r2SCAN meta-GGA gives Y3IrNi2Al3 (P31m, trigonal) a unit-cell edge length a of 7.033 angstrom and a lattice constant c of 3.904 angstrom.
HSE06 hybrid DFT predicts that the Al_Cd defect (site 2 of 2) in ordered Cd0.75Hg0.25Te (I-42m, tetragonal) (1 in 15) has a computed largest eigenvalue gap in the neighborhood of the Fermi level of 1.035 eV and a computed HOMO-LUMO energy gap ΔEHL of 0.000 eV. When Cd0.75Hg0.25Te (alloy, F-43m) is measured, the optical gap is 1.03 eV (film, electrodeposited, annealed at 300 C, optical absorption).
r2SCAN+D3(BJ) predicts that ordered Sr0.2Ca0.8S (C2/m, monoclinic) has an enthalpy of formation of -2.6 eV per atom.
HSE06 hybrid DFT gives Ba2CaTi3F18 (Immm) (remark: doubtful: it includes the strain energy of another functional's geometry) a mixing enthalpy with respect to Fm-3m BaTiF6 and Fm-3m CaTiF6 of 12.85 meV/atom.
vdW-DF-cx gives VIrRh4 (Cmmm, orthorhombic) an electronic DOS in a window of about ±0.4 eV centered on the Fermi energy of 0.852 states/eV per atom.
optPBE-vdW gives LaZn2GeN (Cmcm) an electronic DOS in a window of about ±0.4 eV centered on the Fermi energy of 0.182 states/eV per atom.
BEEF-vdW predicts that the (100) surface plane of ordered In0.8Ga0.2As0.2Sb0.8 (I-4m2, tetragonal) (4.5 Å film) has an EA of 4.2 eV.
r2SCAN meta-GGA gives gallium(III) selenide (C2/m, monoclinic) (remark: doubtful) an electron effective mass of 0.18 m0.
GAM predicts that the (11-20) surface of Ti3AgTe6 (R-3) (9.8 Å film) has an electronic DOS in a window of about ±0.2 eV centered on the Fermi energy of 0.552 states/eV per atom.
EAM (force field) gives the (11-20) surface plane of Fe2Co2Ni (R3m, rhombohedral) (7.4 Å film) a γ_surf of 2.0 J/m².
DFT (PBEsol) gives the Rh_Ti defect (8-fold site) in hexagonal pentatitanium trisilicide (1 in 20) a substitutional energy of 0.0 eV.
r2SCAN meta-GGA predicts that Zr4Co4AlGa (C2/m) has a ρ of 7.352 g/cm^3, a mean nearest-neighbour distance of 2.510 angstrom, a unit-cell edge length a of 8.541 angstrom, a b-axis lattice constant of 5.221 angstrom, a lattice constant c of 7.995 angstrom and an angle between the a and c axes of the conventional cell of 117.9 °.